Computed values

According to DFT (r2SCAN), AlB2 (space group P6/mmm) (+1% uniaxial strain along [0001], other dimensions held) has a mean distance to the closest neighbouring atom of 1.948 Å, a minimum first-shell distance around B of 1.729 Å and a longest B–X distance (X = first-shell neighbor) of 1.729 Å.

According to DFT (r2SCAN), In2Te3 (space group P2_1/m) (same cell size and shape as Sc2Te3) has a mean distance to the closest neighbouring atom of 2.902 Å and a mean In-site bond distance (CN = 6) of 2.976 Å.

At the DFT (r2SCAN) level, Sr2AuAs (space group Fm-3m) (same cell size and shape as Ca2AuAs) shows a mean distance to the closest neighbouring atom of 3.131 Å and a mean Sr-site bond distance (CN = 8) of 3.131 Å.

According to DFT-PBEsol, ScSbS2 (space group P1) (same cell size and shape as ScBiS2) has a mean distance to the closest neighbouring atom of 2.526 Å and a mean Sb-site bond distance (CN = 4) of 2.826 Å.

At the DFT (r2SCAN) level, TiRu2Al (space group R-3m) (same cell size and shape as MnRu2Al) shows a mean distance to the closest neighbouring atom of 2.570 Å and a mean Ti-site bond distance (CN = 8) of 2.575 Å.

At the DFT-PBEsol level, NaLiBe2P2 (space group P-3m1) (on the lattice of NaLiBe2As2) shows a mean distance to the closest neighbouring atom of 2.441 Å and a mean P-site bond distance (CN = 3) of 2.184 Å.

At the hybrid DFT (HSE06) level, ScGaN2 (space group P2/m) (ε_biax = +2.4% in the (100) plane, all other strains zero) shows a mean distance to the closest neighbouring atom of 2.166 Å, a minimum first-shell distance around Ga of 2.146 Å and a longest Ga–X distance (X = first-shell neighbor) of 2.250 Å.

According to DFT (r2SCAN), Li3Tl2Br5 (space group C2/m) (ε_biax = +1% in the (001) plane, all other strains zero) has a mean distance to the closest neighbouring atom of 2.715 Å, a minimum first-shell distance around Br of 2.520 Å and a longest Br–X distance (X = first-shell neighbor) of 2.876 Å.